DFT results

ordered Zr0.5Ti0.5MoN2 in Pmm2, 2 + 2 superlattice | DFT-LDA | mean bond length at the Zr site for 6-fold coordination: 2.228 Å